Simulation summary

With r2SCAN + spin-orbit coupling, we obtain for electron carriers in hexagonal Ge2Sb2Te5 (remark: The undoped crystal's own electrons and holes change the coefficient by 10 μV/K or more up to 10¹⁹ per cm³ at 300 K, up to 10²⁰ at 600 K and up to 10²¹ at 900 K, and the second set's often at heavier doping and lower temperature too. Those values, of which some even have their sign reversed, hang on the gap, and on giving electrons and holes the same relaxation time. r2SCAN usually makes a gap too narrow) a Seebeck coefficient (1e+18 cm⁻³ doping, 900 K) of -10 μV/K, a Seebeck coefficient (1e+19 cm⁻³ doping, 900 K) of -15 μV/K and a Seebeck coefficient (1e+20 cm⁻³ doping, 900 K) of -64 μV/K.
With r2SCAN + spin-orbit coupling, we obtain for positive charge carriers (holes) in Bi2TeSe2 (space group R3m) (remark: The undoped crystal's own electrons and holes change the coefficient by 10 μV/K or more up to 10¹⁸ per cm³ at 300 K, up to 10¹⁹ at 600 K and up to 10²⁰ at 900 K, and the second set's often at heavier doping and lower temperature too. Those values, of which some even have their sign reversed, hang on the gap, and on giving electrons and holes the same relaxation time. r2SCAN usually makes a gap too narrow. HSE06 gives these bands a gap of 0.05 eV) a Seebeck coefficient (1e+18 cm⁻³ doping, 900 K) of -1 μV/K and a Seebeck coefficient (1e+19 cm⁻³ doping, 900 K) of 39 μV/K.
Calculations on holes in β-GaS (space group P63/mmc) with HSE06 + spin-orbit coupling yield a Seebeck coefficient (1e+21 cm⁻³ doping, 900 K) of 82 μV/K.
Calculations on electrons in C14 HfAl2 (space group P63/mmc) with HSE06 + spin-orbit coupling yield a Seebeck coefficient (1e+18 cm⁻³ doping, 900 K) of -2 μV/K, a Seebeck coefficient (1e+19 cm⁻³ doping, 900 K) of -3 μV/K and a Seebeck coefficient (1e+20 cm⁻³ doping, 900 K) of -6 μV/K.
Calculations on holes in SrInF5 (space group C2/c) with HSE06 + spin-orbit coupling yield a Seebeck coefficient (1e+18 cm⁻³ doping, 900 K) of 826 μV/K, a Seebeck coefficient (1e+19 cm⁻³ doping, 900 K) of 628 μV/K, a Seebeck coefficient (1e+20 cm⁻³ doping, 900 K) of 430 μV/K and a Seebeck coefficient (1e+21 cm⁻³ doping, 900 K) of 232 μV/K.
With r2SCAN + spin-orbit coupling, we obtain for electron carriers in ZnS (space group P3m1) a Seebeck coefficient (1e+19 cm⁻³ doping, 900 K) of -241 μV/K.
With r2SCAN + spin-orbit coupling, we obtain for holes in BaNbO3 (space group P63/mmc) (remark: The undoped crystal's own electrons and holes change the coefficient by 10 μV/K or more up to 10¹⁹ per cm³ at 300 K, up to 10²⁰ at 600 K and up to 10²⁰ at 900 K, and the second set's often at heavier doping and lower temperature too. Those values hang on the gap, and on giving electrons and holes the same relaxation time. r2SCAN usually makes a gap too narrow. HSE06 gives these bands a gap of 0.84 eV) a Seebeck coefficient (1e+18 cm⁻³ doping, 900 K) of 33 μV/K and a Seebeck coefficient (1e+19 cm⁻³ doping, 900 K) of 39 μV/K.
With r2SCAN + spin-orbit coupling, we obtain for electron carriers in MoTe2 (space group P2_1/m) (remark: The undoped crystal's own electrons and holes change the coefficient by 10 μV/K or more up to 10²⁰ per cm³ at 300 K, up to 10²¹ at 600 K and up to 10²¹ at 900 K, and the second set's often at heavier doping and lower temperature too. Those values hang on the overlap, and on giving electrons and holes the same relaxation time. r2SCAN can close a real gap) a Seebeck coefficient (1e+18 cm⁻³ doping, 900 K) of -4 μV/K and a Seebeck coefficient (1e+19 cm⁻³ doping, 900 K) of -4 μV/K.